Calculated properties

Ca3GeSe2S2 (Cmc2_1) was studied in r2SCAN+rVV10, where its rigidity modulus equals 32 GPa and its tensile modulus equals 80 GPa. the calcium silver zinc arsenide CaAgZnAs2 (P3m1) was studied in r²SCAN, where its rigidity modulus equals 24 GPa and its tensile modulus equals 63 GPa. the platinum arsenide Pt9As8 (Fm-3m) was studied in r2SCAN+rVV10, where its rigidity modulus equals 38 GPa and its tensile modulus equals 104 GPa. Within PBEsol, Zr5CSb3 (P6_3/mcm) is found to have a rigidity modulus of 74 GPa and a tensile modulus of 186 GPa. Within r²SCAN, the scandium tantalum carbide Sc4Ta2C5 (P1) is found to have a rigidity modulus of 135 GPa and a tensile modulus of 318 GPa. the cerium gadolinium nitride CeGdN2 (R-3m) was studied in r²SCAN, where its rigidity modulus equals 94 GPa and its tensile modulus equals 231 GPa. Within r²SCAN, CaLaAgHgO4 (P2/m) is found to have a rigidity modulus of 22 GPa and a tensile modulus of 61 GPa. Within r²SCAN, MnCo5Pt4 (C2/m) is found to have a rigidity modulus of 66 GPa and a tensile modulus of 178 GPa.